| Compound | System | Functional | Remark | Initial-state ⟨EB(defect) − EB(no defect)⟩ for the O 1s level of the same atoms [eV] |
|---|---|---|---|---|
| InGaZnO₄ (amorphous) | 12 O atoms (those within 4 Å of the defect) at interstitial H (charge -1; as H on metal; nearest metals Ga at 1.6 Å, Zn at 1.8 Å, Zn at 2.9 Å, Zn at 3.2 Å and Zn at 3.3 Å) | DFT (r2SCAN) | not checked against measurements; a learned potential made the glass; the structure isn't a minimum in HSE06; usually not the lowest form at this charge; without the cell's charged background, about 0.2 eV higher per unit of positive charge | -0.22 |